DFT results

Formula  Case  Theory  Remark  Result
amorphous Al2O3 film surface with an areal OH density of 7.2/nm²  bis(ethylcyclopentadienyl)ruthenium adsorbed on a full inhibitor layer of acetic acid (bound by AcOH + OH* → C2H3O2* + H2O; 5.4 per nm²), 1.11 nm² of surface per supercell  transition-state theory on ωB97M-V//r2SCAN+rVV10  not checked against measurements; crowded by its periodic images; one patch of a glass that a learned potential made; the reference layer relaxed to a lower form; the slab has a lower form; with estimated vibrations  Arrhenius activation energy of molecular desorption (250 °C) 0.81 eV; log10 of the rate constant of molecular desorption in s⁻¹ (150 °C) 8.6; log10 of the rate constant of molecular desorption in s⁻¹ (250 °C) 10.5; log10 of the rate constant of molecular desorption in s⁻¹ (350 °C) 11.7
clean Ir(111)  (dimethylamino)trimethylsilane adsorbed, 1.02 nm² of surface per supercell  transition-state theory on r2SCAN+rVV10  -  Arrhenius activation energy of molecular desorption (250 °C) 1.35 eV; log10 of the prefactor of molecular desorption in s⁻¹ (250 °C) 18.8; log10 of the rate constant of molecular desorption in s⁻¹ (150 °C) 2.7; log10 of the rate constant of molecular desorption in s⁻¹ (250 °C) 5.8; log10 of the rate constant of molecular desorption in s⁻¹ (350 °C) 7.9; log10 of the rate constant of molecular desorption in s⁻¹ (450 °C) 9.3
clean Cu(111)  tetrakis(tert-butoxo)hafnium adsorbed on a full inhibitor layer of ethanol (bound by EtOH → C2H5O* + ½ H2; 4.7 per nm²), less one molecule per cell,, 1.48 nm² of surface per supercell  transition-state theory on optB88-vdW//r2SCAN+rVV10  not checked against measurements; with estimated vibrations  Arrhenius activation energy of molecular desorption (250 °C) 1.13 eV; log10 of the rate constant of molecular desorption in s⁻¹ (150 °C) 7.3; log10 of the rate constant of molecular desorption in s⁻¹ (250 °C) 9.9; log10 of the rate constant of molecular desorption in s⁻¹ (350 °C) 11.7
amorphous TiO2 film surface with an areal OH density of 4.1/nm²  tetrakis(dimethylamido)hafnium adsorbed on a full inhibitor layer of ethanol (bound by EtOH + OH* → C2H5O* + H2O; 4.1 per nm²), 1.46 nm² of surface per supercell  transition-state theory on rev-vdW-DF2//r2SCAN+rVV10  not checked against measurements; one patch of a glass that a learned potential made; with estimated vibrations  Arrhenius activation energy of molecular desorption (250 °C) 1.26 eV; log10 of the rate constant of molecular desorption in s⁻¹ (150 °C) 7.9; log10 of the rate constant of molecular desorption in s⁻¹ (250 °C) 10.8; log10 of the rate constant of molecular desorption in s⁻¹ (350 °C) 12.7
a-Si3N4 with 4.3 NH2/nm² and 4.3 NH/nm²  dicarbonyl(methylcyclopentadienyl)(nitrosyl)molybdenum adsorbed on a full inhibitor layer of acetic acid (bound by AcOH + NH2* → C2H3O2* + NH3; 4.3 per nm²), 1.16 nm² of surface per supercell  transition-state theory on r2SCAN+rVV10  not checked against measurements; one patch of a glass that a learned potential made; the slab has a lower form; with estimated vibrations  Arrhenius activation energy of molecular desorption (250 °C) 0.77 eV; log10 of the prefactor of molecular desorption in s⁻¹ (250 °C) 17.9; log10 of the rate constant of molecular desorption in s⁻¹ (150 °C) 8.7; log10 of the rate constant of molecular desorption in s⁻¹ (250 °C) 10.5; log10 of the rate constant of molecular desorption in s⁻¹ (350 °C) 11.6
bare Mo(110)  MoCl5 adsorbed on a full inhibitor layer of butanal (bound by butanal → C4H7O* + ½ H2; 5.9 per nm²), less one molecule per cell,, 1.54 nm² cell  transition-state theory on rev-vdW-DF2//r2SCAN+rVV10  not checked against measurements; each molecule is taken to wait as the bound ion; the adsorbed precursor is ionized, so this holds only at about one per cell; with estimated vibrations  Arrhenius activation energy of molecular desorption (400 °C) 1.25 eV; log10 of the rate constant of molecular desorption in s⁻¹ (250 °C) 4.7; log10 of the rate constant of molecular desorption in s⁻¹ (400 °C) 7.5; log10 of the rate constant of molecular desorption in s⁻¹ (550 °C) 9.1
clean W(110)  pentakis(dimethylamido)tantalum adsorbed on a full inhibitor layer of bis(dimethylamino)dimethylsilane (bound by SiMe2(NMe2)2 → SiC4H12N* + C2H6N*; 1.3 per nm²), less one molecule per cell,, 1.48 nm² of surface per supercell  transition-state theory on optB88-vdW//r2SCAN+rVV10  not checked against measurements; its electronic state is in doubt; with estimated vibrations  Arrhenius activation energy of molecular desorption (250 °C) 1.22 eV; log10 of the rate constant of molecular desorption in s⁻¹ (150 °C) 5.0; log10 of the rate constant of molecular desorption in s⁻¹ (250 °C) 7.8; log10 of the rate constant of molecular desorption in s⁻¹ (350 °C) 9.7
amorphous SiO2 with 4.1 OH per nm²  bis(ethylbenzene)molybdenum adsorbed on a full inhibitor layer of butylphosphonic acid (bound by BuPO3H2 + OH* → PC4H10O3* + H2O; 3.4 per nm²), less one molecule per cell,, 1.45 nm² cell  transition-state theory on r2SCAN+rVV10  not checked against measurements; a better pose may have been missed; one patch of a glass that a learned potential made; the slab has a lower form; with estimated vibrations  Arrhenius activation energy of molecular desorption (250 °C) 0.76 eV; log10 of the prefactor of molecular desorption in s⁻¹ (250 °C) 18.4; log10 of the rate constant of molecular desorption in s⁻¹ (150 °C) 9.4; log10 of the rate constant of molecular desorption in s⁻¹ (250 °C) 11.1; log10 of the rate constant of molecular desorption in s⁻¹ (350 °C) 12.3
hydroxylated ZrO2(-111) in the monoclinic phase, with 4.5 bridging OH/nm²  tetrakis(dimethylamido)hafnium adsorbed on a full inhibitor layer of butanal (bound by butanal + H* → C4H9O*; 3.0 per nm²), less one molecule per cell,, 1.33 nm² of surface per supercell  transition-state theory on HSE06-D3(BJ)//r2SCAN+rVV10  not checked against measurements; with estimated vibrations  Arrhenius activation energy of molecular desorption (250 °C) 2.13 eV; log10 of the rate constant of molecular desorption in s⁻¹ (150 °C) -0.3; log10 of the rate constant of molecular desorption in s⁻¹ (250 °C) 4.6; log10 of the rate constant of molecular desorption in s⁻¹ (350 °C) 7.9
a-MoO3 with 4.1 OH/nm² (Mo native oxide model)  bis(acetylacetonato)dioxomolybdenum adsorbed, 1.46 nm² of surface per supercell  transition-state theory on HSE06-D3(BJ)//r2SCAN+rVV10  not checked against measurements; one patch of a glass that a learned potential made  Arrhenius activation energy of molecular desorption (250 °C) 1.60 eV; log10 of the rate constant of molecular desorption in s⁻¹ (150 °C) 0.1; log10 of the rate constant of molecular desorption in s⁻¹ (250 °C) 3.8; log10 of the rate constant of molecular desorption in s⁻¹ (350 °C) 6.2; log10 of the rate constant of molecular desorption in s⁻¹ (450 °C) 8.0
amorphous HfO2 film surface with an areal OH density of 6.7/nm²  trimethoxy(propyl)silane adsorbed, 1.19 nm² of surface per supercell  transition-state theory on optB88-vdW//r2SCAN+rVV10  not checked against measurements; one patch of a glass that a learned potential made  Arrhenius activation energy of molecular desorption (250 °C) 1.46 eV; log10 of the rate constant of molecular desorption in s⁻¹ (150 °C) 3.3; log10 of the rate constant of molecular desorption in s⁻¹ (250 °C) 6.7; log10 of the rate constant of molecular desorption in s⁻¹ (350 °C) 8.9; log10 of the rate constant of molecular desorption in s⁻¹ (450 °C) 10.5
bare Si(100), with buckled dimers (p(2×2))  SiCl4 adsorbed, 1.18 nm² cell  transition-state theory on r2SCAN+rVV10  -  Arrhenius activation energy of molecular desorption (250 °C) 0.30 eV; log10 of the prefactor of molecular desorption in s⁻¹ (250 °C) 15.6; log10 of the rate constant of molecular desorption in s⁻¹ (150 °C) 11.9; log10 of the rate constant of molecular desorption in s⁻¹ (250 °C) 12.6; log10 of the rate constant of molecular desorption in s⁻¹ (350 °C) 13.1
Ru(0001) surface covered by a quarter monolayer of oxygen on hcp sites in a (2×2) pattern  H2 adsorbed, 1.01 nm² of surface per supercell  transition-state theory on rev-vdW-DF2//r2SCAN+rVV10  not checked against measurements  Arrhenius activation energy of molecular desorption (250 °C) 0.47 eV; log10 of the rate constant of molecular desorption in s⁻¹ (150 °C) 9.2; log10 of the rate constant of molecular desorption in s⁻¹ (250 °C) 10.3; log10 of the rate constant of molecular desorption in s⁻¹ (350 °C) 11.0; log10 of the rate constant of molecular desorption in s⁻¹ (450 °C) 11.5
a-Si2N2O with NH2, OH and NH surface densities of 1.7, 3.4 and 3.4 nm⁻²  Ge2H6 adsorbed, 1.18 nm² of surface per supercell  transition-state theory on optB88-vdW//r2SCAN+rVV10  not checked against measurements; one patch of a glass that a learned potential made; the slab has a lower form  Arrhenius activation energy of molecular desorption (250 °C) 0.46 eV; log10 of the rate constant of molecular desorption in s⁻¹ (150 °C) 10.4; log10 of the rate constant of molecular desorption in s⁻¹ (250 °C) 11.5; log10 of the rate constant of molecular desorption in s⁻¹ (350 °C) 12.2; log10 of the rate constant of molecular desorption in s⁻¹ (450 °C) 12.7
model native oxide of Cu: Cu2O(100), bridging OH coverage 5.6 per nm²  (ethylcyclopentadienyl)(pyrrolyl)ruthenium adsorbed, 1.43 nm² of surface per supercell  transition-state theory on optB88-vdW//r2SCAN+rVV10  not checked against measurements  Arrhenius activation energy of molecular desorption (250 °C) 1.11 eV; log10 of the rate constant of molecular desorption in s⁻¹ (150 °C) 4.7; log10 of the rate constant of molecular desorption in s⁻¹ (250 °C) 7.3; log10 of the rate constant of molecular desorption in s⁻¹ (350 °C) 9.0; log10 of the rate constant of molecular desorption in s⁻¹ (450 °C) 10.2
amorphous WO3 with 4.1 OH per nm² (a model of tungsten's native oxide)  MoO2Cl2 adsorbed, 1.46 nm² cell  transition-state theory on HSE06-D3(BJ)//r2SCAN+rVV10  not checked against measurements; one patch of a glass that a learned potential made  Arrhenius activation energy of molecular desorption (250 °C) 0.76 eV; log10 of the rate constant of molecular desorption in s⁻¹ (150 °C) 7.9; log10 of the rate constant of molecular desorption in s⁻¹ (250 °C) 9.6; log10 of the rate constant of molecular desorption in s⁻¹ (350 °C) 10.8; log10 of the rate constant of molecular desorption in s⁻¹ (450 °C) 11.6